Zr3Ta6B2C (C2/m) by AM05 -> electronic DOS in a window of about ±0.4 eV centered on the Fermi energy 0.652 states/eV per atom
monoclinic MgLi₂SnSe₃Te (No. 8) by PET-OMat-S (machine-learned potential) -> G_Hill 12.92 GPa, VRH Young's modulus 33.87 GPa, isotropic Poisson ratio (VRH) 0.310, speed of sound (longitudinal, polycrystalline) 3.476 km/s, isotropic aggregate V_S 1.823 km/s, θ_D from elastic constants 200.3 K
PCl3 (P-1) by HSE06+D3(BJ) -> V/N 28.0 Å³/atom
tetragonal TiMo₇ (No. 123), -1% (001) biaxial strain by EAM (force field) -> V/N 15.6 Å³/atom
tetragonal Mo₄WRu (No. 123) by MACE-MPA-0 (machine-learned potential) -> elastic constant C44 86.21 GPa, isotropic Poisson ratio (VRH) 0.369, speed of sound (longitudinal, polycrystalline) 5.784 km/s, isotropic aggregate V_S 2.634 km/s, θ_D from elastic constants 354.7 K
monoclinic ZnHgTeSe (No. 8) by PET-MAD-S 1.6 (machine-learned potential) (remark: without LO-TO splitting) -> highest-frequency Γ mode without LO–TO splitting 202 cm^-1
cubic RhPdCuAl (No. 216) by PET-MAD-S 1.6 (machine-learned potential) -> V/N 13.2 Å³/atom
orthorhombic Sn₇C (No. 25), uniaxial [001] strain of +1.5%, laterally clamped by HSE -> computed band gap E_g 0.00 eV